First-principles data

crystal & case & functional & remark & result \\
\hline
N on O's site in amorphous Ga-Zn oxide (Ga:Zn = 1:5) & at an O site originally bonded to Ga at 1.82 Å, Ga at 1.84 Å, Zn at 1.98 Å & r2SCAN meta-GGA & a learned potential made the glass; not checked against measurements, and a related check on crystals missed; the RPA puts such levels lower in energy; one site in one model; the holes would rather be in the valence band & transition level ε(+1/−1) measured down from the CBM 1.51 eV \\
an adatom of Mo on free-standing monolayer h-BN & - & r2SCAN+rVV10 & the conduction band edge is a weakly bound state; such values missed their lab check & transition level ε(+1/0) measured down from the CBM 4.23 eV \\